DFT results

magnesium phosphide in P-3m1
functional: r2SCAN with independent particles and G0W0's gap, at 589 nm
optical birefringence at λ = 589 nm (provided ħω is below the direct bandgap): 0.149
index of refraction at λ = 589 nm (if hν is below the direct bandgap): 3.00

LiZn3AlO8H8Br4Cl2 in P1
functional: r2SCAN+rVV10 with independent particles and HSE06's gap, at 589 nm
optical birefringence at λ = 589 nm (provided ħω is below the direct bandgap): 1.197

layered lithium niobite
functional: r2SCAN+rVV10 with independent particles and HSE06's gap, at 589 nm
optical birefringence at λ = 589 nm (provided ħω is below the direct bandgap): 1.347
index of refraction at λ = 589 nm (if hν is below the direct bandgap): 3.13

Ga5As5H5I2BrCl2 in Pmn2_1
functional: r2SCAN with independent particles and HSE06's gap, at 589 nm
optical birefringence at λ = 589 nm (provided ħω is below the direct bandgap): 0.330
index of refraction at λ = 589 nm (if hν is below the direct bandgap): 2.50

RbNbO3 in P4mm
functional: r2SCAN with independent particles and HSE06's gap, at 589 nm
optical birefringence at λ = 589 nm (provided ħω is below the direct bandgap): 0.155
index of refraction at λ = 589 nm (if hν is below the direct bandgap): 2.25

Ga3BN4 in Cm
functional: r2SCAN with independent particles and HSE06's gap, at 589 nm
optical birefringence at λ = 589 nm (provided ħω is below the direct bandgap): 0.042
index of refraction at λ = 589 nm (if hν is below the direct bandgap): 2.28

molybdenum dichloride dioxide in R32
functional: r2SCAN with independent particles and HSE06's gap, at 589 nm
optical birefringence at λ = 589 nm (provided ħω is below the direct bandgap): 0.314
index of refraction at λ = 589 nm (if hν is below the direct bandgap): 2.13

GeAsH in P3m1
functional: r2SCAN+rVV10 with independent particles and HSE06's gap, at 589 nm
optical birefringence at λ = 589 nm (provided ħω is below the direct bandgap): 0.769
index of refraction at λ = 589 nm (if hν is below the direct bandgap): 3.00

RbBaTiNbO6 in P4mm
functional: r2SCAN+rVV10 with independent particles and HSE06's gap, at 589 nm
optical birefringence at λ = 589 nm (provided ħω is below the direct bandgap): 0.110
index of refraction at λ = 589 nm (if hν is below the direct bandgap): 2.32

copper(I) phosphate in P-3m1
functional: r2SCAN with independent particles and HSE06's gap, at 589 nm
optical birefringence at λ = 589 nm (provided ħω is below the direct bandgap): 0.031
index of refraction at λ = 589 nm (if hν is below the direct bandgap): 2.31

Na2Tl12TiNb6O24 in C2/m
functional: r2SCAN with independent particles and HSE06's gap, at 589 nm
optical birefringence at λ = 589 nm (provided ħω is below the direct bandgap): 0.079
index of refraction at λ = 589 nm (if hν is below the direct bandgap): 2.17

zinc-blende GeSi in F-43m
functional: r2SCAN with independent particles and G0W0's gap, at 589 nm
optical birefringence at λ = 589 nm (provided ħω is below the direct bandgap): 0.000
index of refraction at λ = 589 nm (if hν is below the direct bandgap): 3.96

ZnSnO2 in Pca21
functional: r2SCAN with independent particles and HSE06's gap, at 589 nm
optical birefringence at λ = 589 nm (provided ħω is below the direct bandgap): 0.028
index of refraction at λ = 589 nm (if hν is below the direct bandgap): 2.25

DyHS in P6_3/mmc
functional: r2SCAN+rVV10 with independent particles and HSE06's gap, at 589 nm
remark: 4f levels left out
optical birefringence at λ = 589 nm (provided ħω is below the direct bandgap): 0.126
index of refraction at λ = 589 nm (if hν is below the direct bandgap): 2.76

LaInW2O8 in I-4
functional: r2SCAN with independent particles and HSE06's gap, at 589 nm
optical birefringence at λ = 589 nm (provided ħω is below the direct bandgap): 0.109
index of refraction at λ = 589 nm (if hν is below the direct bandgap): 2.32